Computed values

We ran LAK on r²SCAN geometries on a Zn atom (bonded to 4 O at 1.91 to 2.12 Å) in amorphous InGaZnO<sub>4</sub> quenched at 270 K/ps (defect-free, melt-quenched sample 4) (remark: such values missed their lab check; a learned potential made the glass) and found that its quadrupole coupling C_Q of ⁶⁷Zn is 21.1 MHz. We ran r²SCAN on a Zn atom (bonded to 4 O; 2.39 Å from the defect) at interstitial H (charge +1; as a hydroxyl; nearest metals Ga at 2.3 Å, Zn at 2.4 Å, Ga at 2.8 Å, In at 3.1 Å and Zn at 3.2 Å) in amorphous In-Ga-Zn oxide (In:Ga:Zn = 4:2:3) (remark: such values missed their lab check; a learned potential made the glass) and found that its quadrupole coupling C_Q of ⁶⁷Zn is 19.5 MHz and its field-gradient asymmetry η is 0.06. We ran HSE06 on r²SCAN geometries on a Zn atom (bonded to 4 O; 2.47 Å from the defect) at an O vacancy holding two H (charge +2; as one H on metal and a hydroxyl; the missing O was bonded to 1 In and 3 Zn; nearest metals Zn at 2.0 Å, Zn at 2.0 Å, In at 2.1 Å, Zn at 2.4 Å and Zn at 3.6 Å) in amorphous InGaZnO_x (In/Ga/Zn molar ratio 1/1/2) (remark: such values missed their lab check; a learned potential made the glass) and found that its quadrupole coupling C_Q of ⁶⁷Zn is -11.5 MHz. When a Zn atom (bonded to 4 O; 3.15 Å from the defect) at an O vacancy (charge +2; the missing O was bonded to 3 In and 1 Zn; nearest metals Zn at 2.3 Å, In at 2.3 Å, In at 2.4 Å, In at 2.7 Å and Zn at 3.1 Å) in amorphous InGaZnO_x (In/Ga/Zn molar ratio 10/1/1) is calculated with r²SCAN (remark: such values missed their lab check; a learned potential made the glass; the sign means little, as η is near 1), the quadrupole coupling C_Q of ⁶⁷Zn is 17.7 MHz and the field-gradient asymmetry η is 0.92. When a Zn atom (bonded to 4 O; 3.31 Å from the defect) at interstitial H (charge +1; as a hydroxyl; nearest metals Zn at 2.5 Å, Zn at 2.6 Å, In at 2.7 Å, In at 3.0 Å and Zn at 3.3 Å) in amorphous InGaZnO_x (In/Ga/Zn molar ratio 5/1/6) is calculated with r²SCAN (remark: such values missed their lab check; a learned potential made the glass), the quadrupole coupling C_Q of ⁶⁷Zn is -20.6 MHz and the field-gradient asymmetry η is 0.53. When a Zn atom (bonded to 4 O; 3.08 Å from the defect) at an O vacancy holding two H (charge 0; as two H on metals; the missing O was bonded to 2 In and 2 Zn; nearest metals Zn at 1.9 Å, Zn at 2.3 Å, In at 2.4 Å, In at 2.6 Å and Zn at 2.7 Å) in amorphous In-Zn oxide (In:Zn = 1:3) is calculated with HSE06 on r²SCAN geometries (remark: such values missed their lab check; a learned potential made the glass; includes a lasting rearrangement of the glass), the quadrupole coupling C_Q of ⁶⁷Zn is -27.2 MHz. We ran r²SCAN with semicore states on a Zn atom (bonded to 3 O at 1.86 to 1.96 Å) in amorphous InGaZnO_x (In/Ga/Zn molar ratio 3/1/2) (defect-free, melt-quenched sample 7) (remark: such values missed their lab check; a learned potential made the glass) and found that its quadrupole coupling C_Q of ⁶⁷Zn is 50.5 MHz. When a Zn atom (bonded to 4 O; 3.35 Å from the defect) at an O vacancy holding one H (charge +1; as H on metal; the missing O was bonded to 3 Ga; nearest metals Ga at 1.7 Å, Ga at 1.9 Å, Ga at 2.0 Å, Zn at 3.5 Å and Zn at 3.5 Å) in amorphous In-Ga-Zn oxide (In:Ga:Zn = 1:3:2) is calculated with r²SCAN (remark: such values missed their lab check; a learned potential made the glass), the quadrupole coupling C_Q of ⁶⁷Zn is 18.4 MHz and the field-gradient asymmetry η is 0.71. When a Zn atom (bonded to 4 O at 1.89 to 2.04 Å) (the higher in coupling of 2 such) in non-crystalline In-Zn oxide of metal composition In:Zn = 1:1 (defect-free, melt-quenched sample 1) is calculated with LAK on r²SCAN geometries (remark: such values missed their lab check; a learned potential made the glass), the quadrupole coupling C_Q of ⁶⁷Zn is -23.0 MHz. We ran r²SCAN on a Zn atom (neighbours O at 1.95, 2.03, 2.04 and 2.49 Å; H at 1.69 Å; nearest metal In at 2.89 Å; 1.69 Å from the defect) at interstitial H (charge -1; as H on metal; nearest metals Zn at 1.7 Å, Zn at 1.8 Å, In at 2.1 Å, Zn at 3.1 Å and Zn at 3.7 Å) in non-crystalline In-Zn oxide of metal composition In:Zn = 1:2 (remark: such values missed their lab check; a learned potential made the glass; usually not the lowest form at this charge) and found that its quadrupole coupling C_Q of ⁶⁷Zn is 18.8 MHz and its field-gradient asymmetry η is 0.38. When a Zn atom (bonded to 5 O at 1.90 to 2.47 Å) in amorphous InGaZnO_x (In/Ga/Zn molar ratio 2/2/1) (defect-free, melt-quenched sample 6) is calculated with LAK on r²SCAN geometries (remark: such values missed their lab check; a learned potential made the glass; the sign means little, as η is near 1), the quadrupole coupling C_Q of ⁶⁷Zn is 31.6 MHz. When a Zn atom (bonded to 4 O; 2.24 Å from the defect) at an O vacancy (charge +2; the missing O was bonded to 1 Ga and 3 Zn; nearest metals Ga at 2.1 Å, Zn at 2.2 Å, Zn at 2.2 Å, Zn at 2.2 Å and Ga at 3.0 Å) in non-crystalline Ga-Zn oxide of metal composition Ga:Zn = 1:1 is calculated with LAK on r²SCAN geometries (remark: such values missed their lab check; a learned potential made the glass; includes a lasting rearrangement of the glass), the quadrupole coupling C_Q of ⁶⁷Zn is -18.3 MHz. We ran HSE06 on r²SCAN geometries on a Zn atom (bonded to 4 O; 3.99 Å from the defect) at interstitial H (charge -1; as a hydroxyl; nearest metals Ga at 2.4 Å, Zn at 2.5 Å, Zn at 2.6 Å, Zn at 2.7 Å and Ga at 2.9 Å) in amorphous InGaZnO_x (In/Ga/Zn molar ratio 1/3/6) (remark: such values missed their lab check; a learned potential made the glass; metals trap two of the electrons, and in HSE06 such forms are almost never as stable as charge +1; includes a lasting rearrangement of the glass) and found that its quadrupole coupling C_Q of ⁶⁷Zn is -12.9 MHz. When a Zn atom (bonded to 4 O at 1.91 to 2.07 Å) in non-crystalline Ga-Zn oxide of metal composition Ga:Zn = 1:5 (defect-free, melt-quenched sample 2) is calculated with r²SCAN (remark: such values missed their lab check; a learned potential made the glass), the quadrupole coupling C_Q of ⁶⁷Zn is -21.3 MHz and the field-gradient asymmetry η is 0.35. We ran LAK on r²SCAN geometries on a Zn atom (bonded to 4 O; 2.78 Å from the defect) at interstitial H (charge -1; as a hydroxyl; nearest metals Ga at 2.3 Å, In at 2.4 Å, Zn at 2.7 Å, In at 2.7 Å and Zn at 2.8 Å) in amorphous InGaZnO_x (In/Ga/Zn molar ratio 2/1/2) (remark: such values missed their lab check; a learned potential made the glass; it may ionize in a larger cell; metals trap two of the electrons, and in HSE06 such forms are almost never as stable as charge +1) and found that its quadrupole coupling C_Q of ⁶⁷Zn is -15.5 MHz. We ran HSE06 on r²SCAN geometries on a Zn atom (bonded to 5 O; to 4 O without the defect; 2.72 Å from the defect) at interstitial H (charge +1; as a hydroxyl; nearest metals Ga at 2.5 Å, In at 2.5 Å, In at 2.5 Å, Zn at 2.7 Å and In at 3.3 Å) in amorphous In-Ga-Zn oxide (In:Ga:Zn = 4:1:1) (remark: such values missed their lab check; a learned potential made the glass; the sign means little, as η is near 1) and found that its quadrupole coupling C_Q of ⁶⁷Zn is 25.2 MHz.